Q: What does hybrid DFT (HSE06) give for Mo_i in TeZn in F-43m?
A: The triple donor level (3+/2+) above Ev is 0.16 eV, the triple donor level (3+/2+) below Ec is 2.16 eV, the double donor level (2+/+) above Ev is 0.79 eV, the double donor level (2+/+) below Ec is 1.53 eV, the donor level (+/0) above Ev is 1.44 eV and the donor level (+/0) below Ec is 0.88 eV.

Task: estimate the hybrid DFT (HSE06) result for V_Zn in F6TiZn in R-3.
Answer: transition level (0/2-) above Ev 1.70 eV and transition level (0/2-) below Ec 4.84 eV